Calculated properties

La3Mg2Ag3In (space group #38)
functional: r²SCAN
average net Bader charge per La atom: 1.30 e
average net Bader charge per Mg atom: 1.18 e
average net Bader charge per Ag atom: -1.83 e
average net Bader charge per In atom: -0.79 e

SrCdGa3 (space group I-4m2)
functional: r²SCAN
average net Bader charge per Sr atom: 1.37 e
average net Bader charge per Cd atom: -0.18 e
average net Bader charge per Ga atom: -0.40 e

Rb2KCeF6 (space group #14)
functional: r²SCAN+U
average net Bader charge per Rb atom: 0.91 e
average net Bader charge per K atom: 0.89 e
average net Bader charge per Ce atom: 2.28 e
average net Bader charge per F atom: -0.83 e

CsCd2MnI8 (space group P-1)
functional: r²SCAN+U+rVV10
average net Bader charge per Cs atom: 0.84 e
average net Bader charge per Cd atom: 0.83 e
average net Bader charge per Mn atom: 1.20 e
average net Bader charge per I atom: -0.46 e

RuAsSe (space group #14)
functional: r²SCAN
average net Bader charge per Ru atom: 0.22 e
average net Bader charge per As atom: 0.07 e
average net Bader charge per Se atom: -0.29 e

Mg3Ir3CuGa2 (space group #189)
functional: r²SCAN
average net Bader charge per Mg atom: 1.61 e
average net Bader charge per Ir atom: -1.54 e
average net Bader charge per Cu atom: -0.83 e
average net Bader charge per Ga atom: 0.31 e

C13H12AgN3O3 (space group P-1)
functional: r²SCAN+rVV10
average net Bader charge per Ag atom: 0.65 e
average net Bader charge per C atom: 0.43 e
average net Bader charge per O atom: -1.26 e
average net Bader charge per N atom: -1.32 e
average net Bader charge per H atom: 0.12 e

TiP2 (space group #129)
functional: r²SCAN
average net Bader charge per Ti atom: 1.51 e
average net Bader charge per P atom: -0.76 e

PuBr2Cl2 (space group #65)
functional: r²SCAN+rVV10
average net Bader charge per Pu atom: 2.13 e
average net Bader charge per Br atom: -0.52 e
average net Bader charge per Cl atom: -0.54 e

RaRu2Xe5F22 (space group #69)
functional: r²SCAN
average net Bader charge per Ra atom: 1.85 e
average net Bader charge per Ru atom: 2.54 e
average net Bader charge per Xe atom: 1.26 e
average net Bader charge per F atom: -0.60 e

La2MgPt3Ga4 (space group #115)
functional: r²SCAN
average net Bader charge per La atom: 1.61 e
average net Bader charge per Mg atom: 1.51 e
average net Bader charge per Pt atom: -1.57 e
average net Bader charge per Ga atom: 0.00 e

Pd2Cu (space group P63/mmc)
functional: r²SCAN
average net Bader charge per Pd atom: -0.14 e
average net Bader charge per Cu atom: 0.28 e

Y8ZnAl2 (space group #12)
functional: r²SCAN
average net Bader charge per Y atom: 0.97 e
average net Bader charge per Zn atom: -2.62 e
average net Bader charge per Al atom: -2.57 e

La2Rh3IrGe4 (space group #115)
functional: r²SCAN
average net Bader charge per La atom: 1.61 e
average net Bader charge per Rh atom: -0.84 e
average net Bader charge per Ir atom: -0.96 e
average net Bader charge per Ge atom: 0.06 e

HfTeSe (space group #156)
functional: r²SCAN+rVV10
average net Bader charge per Hf atom: 1.94 e
average net Bader charge per Te atom: -0.87 e
average net Bader charge per Se atom: -1.08 e

Ca2Pt4Ge3Si (space group #115)
functional: r²SCAN
average net Bader charge per Ca atom: 1.45 e
average net Bader charge per Pt atom: -1.21 e
average net Bader charge per Ge atom: 0.36 e
average net Bader charge per Si atom: 0.85 e